Simulation summary

According to HSE12s, C14 TaCo₂ (remark: doubtful: the run may have ended in a false, metastable or unconverged electronic or spin state) has a near-Fermi-level density of states (DOS, window half-width ≈ 0.4 eV) of 0.368 states/eV per atom, a spin polarization near the Fermi level of 21.95 % and a maximum local spin moment of 2.327 μ_B.
According to r2SCAN+SOC, Al on the Nb site in cubic BaNbO₃ (1 in 7) has a near-Fermi-level density of states (DOS, window half-width ≈ 0.4 eV) of 0.218 states/eV per atom.
At the r2SCAN level, Ni₃Cu₄ [I4/mmm] shows a near-Fermi-level density of states (DOS, window half-width ≈ 0.4 eV) of 0.765 states/eV per atom, a spin polarization near the Fermi level of -37.70 % and a maximum local spin moment of 0.674 μ_B.
According to r2SCAN, a neutral vacant Nb site (site 1 of 2) in Nb₃WMo₄ [P4/mmm] (32-atom cell) has a near-Fermi-level density of states (DOS, window half-width ≈ 0.4 eV) of 0.666 states/eV per atom.
At the HSE06 level, Y₃Co₂Al₉ [Immm] shows a near-Fermi-level density of states (DOS, window half-width ≈ 0.4 eV) of 0.271 states/eV per atom.
According to r2SCAN, Ge substituting for Si in LiNi2Si [Fm-3m] (1 in 8) has a near-Fermi-level density of states (DOS, window half-width ≈ 0.4 eV) of 0.543 states/eV per atom.
At the PBEsol level, Ba6Cu3AlGa20 [C222] (remark: doubtful) shows a near-Fermi-level density of states (DOS, window half-width ≈ 0.4 eV) of 0.351 states/eV per atom.
At the PBEsol level, a neutral interstitial O atom in ordered Sn₀.₅Ge₀.₂₅Si₀.₂₅ [Cm] (24-atom cell) (remark: doubtful: the average over energy may be far from the value at the Fermi level itself, and can even change the other way) shows a near-Fermi-level density of states (DOS, window half-width ≈ 0.4 eV) of 0.067 states/eV per atom.
At the PBEsol level, Li on the Fe site in B2 CoFe [Pm3̄m] (1 in 16) shows a near-Fermi-level density of states (DOS, window half-width ≈ 0.4 eV) of 0.723 states/eV per atom, a spin polarization near the Fermi level of -56.15 %, a total magnetization of the cell of 68.1 μ_B and a maximum local spin moment of 2.747 μ_B.
According to optB86b-vdW, TaSe2 [P-6m2] has a near-Fermi-level density of states (DOS, window half-width ≈ 0.4 eV) of 0.675 states/eV per atom.
At the HSE06 level, a neutral vacant Mg site (12-fold site) in Ba₂Mg₁₇ [R3̄m] (38-atom cell) shows a near-Fermi-level density of states (DOS, window half-width ≈ 0.4 eV) of 0.460 states/eV per atom.
According to HSE06, TiTaNb6 [Amm2] has a near-Fermi-level density of states (DOS, window half-width ≈ 0.4 eV) of 1.068 states/eV per atom.
According to r2SCAN+rVV10, a neutral vacant Ni site in Fe₄CoPd₂Ni [P4/mmm] (32-atom cell) has a near-Fermi-level density of states (DOS, window half-width ≈ 0.4 eV) of 0.732 states/eV per atom, a spin polarization near the Fermi level of -65.72 %, a total magnetization of the cell of 60.63 μ_B and a maximum local spin moment of 3.170 μ_B.
According to r2SCAN+SOC, a neutral Mg vacancy in MgRh4Al3 [P4/mmm] (32-atom cell) has a near-Fermi-level density of states (DOS, window half-width ≈ 0.4 eV) of 0.254 states/eV per atom.
According to MS1, YPt₂Zn [P4/mmm] has a near-Fermi-level density of states (DOS, window half-width ≈ 0.4 eV) of 0.233 states/eV per atom.
According to PBEsol, a neutral vacant La site (17-fold site) in La₄NiGa₃ [Pmm2] (32-atom cell) has a near-Fermi-level density of states (DOS, window half-width ≈ 0.4 eV) of 1.009 states/eV per atom.